Formula  Space group  Case  Functional  Remark  Result
Ho-Cd-Pb compound HoCd$_3$Pb  Imma  -  r2SCAN meta-GGA  4f moments left out  magnetization M 0.0 μB/atom
Sr3Be2O5  P21/c  -  r2SCAN, of the electrons alone, at long wavelengths  -  optical birefringence 0.013; refraction index 1.782
MgGaF5  C2/c  (10-1) surface  r2SCAN meta-GGA  perhaps lowered by a distortion  surface energy per unit area 0.5 J/m2
HfTe$_5$ (hafnium telluride)  Cmcm  -  r2SCAN meta-GGA  -  formation energy from the elements -0.5 eV/atom
Y6GaSi2  P-62m  -  r2SCAN meta-GGA  -  maximum atomic magnetic moment μ$_{max}$ 0.42 Bohr magnetons; magnetization 0.25 T; absolute spin polarisation at the Fermi level 96 %; energy of the lowest non-ferromagnetic order relative to the ferromagnetic state 37 meV per magnetic atom
Rh-Cu-Al compound Rh$_3$CuAl$_2$  P4/mmm  (111)-oriented surface  r2SCAN meta-GGA  -  electron work function 4.7 eV
Fe$_2$Be$_3$B (iron beryllium boride)  R$\bar{3}$m  -  r2SCAN meta-GGA  -  maximum atomic magnetic moment μ$_{max}$ 2.43 Bohr magnetons; magnetization 1.09 T; absolute spin polarisation at the Fermi level 39 %; energy of the lowest non-ferromagnetic order relative to the ferromagnetic state 114 meV per magnetic atom
Sr2La2O5  Cmce  -  HSE06 hybrid DFT  without LO-TO splitting  highest Γ-point phonon frequency 525 cm-1